r2SCAN+U run on Ba2FeCmO6 (space group #225) finished: partial DOS of Ba 5d states at E_F per eV and Ba atom = 0.003, partial DOS of Fe 3d states at E_F per eV and Fe atom = 0.054, Cm 6d PDOS at E_F (states/eV/Cm atom) = 0.013, Cm 5f PDOS at E_F (states/eV/Cm atom) = 0.70, partial DOS of O 2p states at E_F per eV and O atom = 0.16
r2SCAN run on Mg3IrAg2In3 (space group #189) finished: partial DOS of Ir 5d states at E_F per eV and Ir atom = 0.48, partial DOS of Ag 4d states at E_F per eV and Ag atom = 0.042, partial DOS of In 5s states at E_F per eV and In atom = 0.10, partial DOS of In 5p states at E_F per eV and In atom = 0.39
r2SCAN run on Y12Ni6Zn (space group #204) finished: partial DOS of Y 4d states at E_F per eV and Y atom = 1.06, partial DOS of Ni 3d states at E_F per eV and Ni atom = 0.45, partial DOS of Zn 3d states at E_F per eV and Zn atom = 0.005
r2SCAN run on VPd5Pt4 (space group #12) finished: partial DOS of V 3d states at E_F per eV and V atom = 0.61, partial DOS of Pd 4d states at E_F per eV and Pd atom = 0.87, partial DOS of Pt 5d states at E_F per eV and Pt atom = 0.91
r2SCAN run on CaNiAl3 (space group #107) finished: partial DOS of Ca 3d states at E_F per eV and Ca atom = 0.39, partial DOS of Ni 3d states at E_F per eV and Ni atom = 0.45, partial DOS of Al 3p states at E_F per eV and Al atom = 0.38
r2SCAN run on MnCoPt6 (space group #12) finished: partial DOS of Mn 3d states at E_F per eV and Mn atom = 0.23, partial DOS of Co 3d states at E_F per eV and Co atom = 0.58, partial DOS of Pt 5d states at E_F per eV and Pt atom = 0.93
r2SCAN run on Ti9W4Co (space group P63/mmc) finished: partial DOS of Ti 3d states at E_F per eV and Ti atom = 0.97, partial DOS of W 5d states at E_F per eV and W atom = 0.69, partial DOS of Co 3d states at E_F per eV and Co atom = 0.51
r2SCAN run on Co5Zn4 (space group #139) finished: partial DOS of Co 3d states at E_F per eV and Co atom = 0.76, partial DOS of Zn 3d states at E_F per eV and Zn atom = 0.014
r2SCAN run on CaYAuZn (space group #216) finished: partial DOS of Ca 3d states at E_F per eV and Ca atom = 0.36, partial DOS of Y 4d states at E_F per eV and Y atom = 0.96, partial DOS of Au 5d states at E_F per eV and Au atom = 0.075, partial DOS of Zn 3d states at E_F per eV and Zn atom = 0.008
r2SCAN run on La4CoInBi (space group #63) finished: partial DOS of La 5d states at E_F per eV and La atom = 0.58, partial DOS of La 4f states at E_F per eV and La atom = 0.086, partial DOS of Co 3d states at E_F per eV and Co atom = 0.30, partial DOS of In 5s states at E_F per eV and In atom = 0.030, partial DOS of In 5p states at E_F per eV and In atom = 1.09, partial DOS of Bi 6s states at E_F per eV and Bi atom = 0.006
r2SCAN run on Lu2NiSn6 (space group #65) finished: partial DOS of Lu 5d states at E_F per eV and Lu atom = 0.43, partial DOS of Lu 4f states at E_F per eV and Lu atom = 0.002, partial DOS of Ni 3d states at E_F per eV and Ni atom = 0.24, partial DOS of Sn 5s states at E_F per eV and Sn atom = 0.036, partial DOS of Sn 5p states at E_F per eV and Sn atom = 0.23
r2SCAN run on Pd4SnB (space group #36) finished: partial DOS of Pd 4d states at E_F per eV and Pd atom = 0.24, partial DOS of Sn 5s states at E_F per eV and Sn atom = 0.098, partial DOS of Sn 5p states at E_F per eV and Sn atom = 0.47, partial DOS of B 2p states at E_F per eV and B atom = 0.29